First-principles data

(2×1) Si(100) with Cl on every dimer atom, one each, etch step (*Si)2(*SiCl)Si• + IF5(g) → (*Si)2(*SiCl)SiF + IF4(g) (the dangling bond taking F from IF5), 1.18 nm² cell; r²SCAN+rVV10 (remark: this method missed its lab check on barriers; its electronic state is in doubt; semilocal DFT tends to lower or remove radicals' barriers); reverse activation energy from the adsorbed products 1.89 eV; overall activation energy with desorption included, taken as the largest climb from any state to a later one 0.36 eV
hydroxylated (0001) surface of α-quartz SiO₂ with 9.7 geminal silanol groups nm⁻², etch step (*O)2SiF(OH) + HF(g) + H2O(g) → (*O)SiF2(OH) + *OH + H2O(g) (HF breaking the Si-O back bond, with H2O as the proton's relay), 1.44 nm² cell; RPBE//r²SCAN+rVV10 (remark: r2SCAN+rVV10 missed its lab check on barriers; a higher saddle may lie on the way; the saddle covers only a later part of the step; the saddle covers only part of the step); reverse activation energy from the adsorbed products 0.76 eV
near-interface C dangling bond with three Si neighbours in SiO₂ on the polar 4H-SiC surfaces, 0.8 Å into the 4H-SiC from interface 2, the C face, (000-1), of 4H-SiC against SiO2, total charge +1, reaction: among the atoms of C-H + H in a bond of the channel, a step that breaks C-H and Si-H and forms C-H and C-Si; HSE06 (remark: one path at one site in one model; a more direct path may be much lower; the products have a lower arrangement; this method missed its lab check); reverse barrier 0.87 eV
near-interface Si dangling bond with three O back-bonds at SiO₂/Si-strained Si₀.₇₅Ge₀.₂₅(001), 3.6 Å into the amorphous SiO2 from interface 2, total charge 0, reaction: Si-H + HF → Si-F + H2; HISS (remark: one path at one site in one model; the products have a lower arrangement; not checked against measurements); reverse barrier 2.77 eV; reaction energy -0.90 eV